First-principles data

GaFe4Ti3 in P4/mmm, no. 123, neutral V_Ti (14-fold site), 32-atom simulation cell by PBEsol (remark: doubtful) → density of states within about 0.4 eV of the Fermi level 0.829 states/eV per atom
Ba3SbO6 in R-3, no. 148, neutral V_O, 30-atom simulation cell by LDA → density of states within about 0.4 eV of the Fermi level 0.581 states/eV per atom
K2H2Co3V2O10 in C2/m, no. 12, F_O (site 4 of 4), 1 in every 20 substituted by r²SCAN (remark: doubtful) → density of states within about 0.4 eV of the Fermi level 0.065 states/eV per atom, spin polarisation near the Fermi level -99.67 %, net spin moment of the cell 17 μB, largest spin moment on one atom 2.618 μB
Al3RhIr2 in P4/mmm, no. 123, neutral Al_Ir, 24-atom simulation cell by rev-vdW-DF2 → density of states within about 0.4 eV of the Fermi level 0.353 states/eV per atom